{"compound": "Ta2CSi", "space_group": "Pmc21", "method": "PET-MAD-S 1.6 (machine-learned potential)", "shear modulus (Hill average) [GPa]": 99.78, "Young's modulus (Hill average) [GPa]": 253.0, "Poisson's ratio (Hill average)": 0.268, "longitudinal speed of sound in a polycrystal [km/s]": 5.192, "transverse speed of sound in a polycrystal [km/s]": 2.924, "elastic Debye temperature [K]": 399.0}
{"compound": "MoSiB4", "space_group": "Immm", "method": "PET-OMat-S (machine-learned potential)", "shear modulus (Hill average) [GPa]": 173.1, "Young's modulus (Hill average) [GPa]": 415.5, "Poisson's ratio (Hill average)": 0.200, "longitudinal speed of sound in a polycrystal [km/s]": 9.314, "transverse speed of sound in a polycrystal [km/s]": 5.703, "elastic Debye temperature [K]": 911.5}
{"compound": "barium digermanate", "space_group": "P-1", "method": "PBEsol", "shear modulus (Hill average) [GPa]": 56.51, "Young's modulus (Hill average) [GPa]": 140.3, "highest zone-centre vibration of the computed cell [cm⁻¹]": 765.9, "Poisson's ratio (Hill average)": 0.241, "longitudinal speed of sound in a polycrystal [km/s]": 5.221, "transverse speed of sound in a polycrystal [km/s]": 3.049}
{"compound": "Na4BaSr3As4", "space_group": "P-43m", "method": "PBEsol", "shear modulus (Hill average) [GPa]": 15.44, "Young's modulus (Hill average) [GPa]": 39.63, "highest zone-centre vibration of the computed cell [cm⁻¹]": 184.0, "energy of mixing from NaSrAs and NaBaAs in the F-43m structure [meV/atom]": 4.050, "Poisson's ratio (Hill average)": 0.283, "longitudinal speed of sound in a polycrystal [km/s]": 3.812}
{"compound": "Be2Zn3S4Se", "space_group": "I-4m2", "method": "MACE-MPA-0+D3(BJ) (machine-learned potential)", "shear modulus (Hill average) [GPa]": 37.74, "Young's modulus (Hill average) [GPa]": 98.21, "elastic constant C11 [GPa]": 146.2, "elastic constant C12 [GPa]": 30.10, "elastic constant C13 [GPa]": 68.80, "elastic constant C33 [GPa]": 113.3}
{"compound": "LaPtSb", "space_group": "P63/mmc", "method": "SevenNet-0 (machine-learned potential)", "shear modulus (Hill average) [GPa]": 23.98, "Young's modulus (Hill average) [GPa]": 65.67, "elastic constant C11 [GPa]": 165.4, "elastic constant C12 [GPa]": 119.9, "elastic constant C13 [GPa]": 49.52, "elastic constant C33 [GPa]": 81.01}
{"compound": "Mg4ZrAg", "space_group": "P4/mmm", "method": "PET-MAD-S 1.6 (machine-learned potential)", "shear modulus (Hill average) [GPa]": 24.84, "Young's modulus (Hill average) [GPa]": 64.17, "elastic constant C11 [GPa]": 81.22, "elastic constant C12 [GPa]": 42.52, "elastic constant C13 [GPa]": 47.89, "elastic constant C33 [GPa]": 48.59}
{"compound": "SrMgAl2", "space_group": "R3m", "method": "SevenNet-l3i5 (machine-learned potential)", "shear modulus (Hill average) [GPa]": 18.81, "Young's modulus (Hill average) [GPa]": 49.16, "elastic constant C11 [GPa]": 82.15, "elastic constant C12 [GPa]": 39.04, "elastic constant C13 [GPa]": 25.36, "elastic constant C33 [GPa]": 52.96}